DFT results

crystal  space group  functional  remark  net spin moment [μB per atom]
Dy2Ir2Zn intermetallic  Immm, #71  r²SCAN  4f moments left out  0.0
Ag16OsTa15O48  R-3  r²SCAN  -  0.0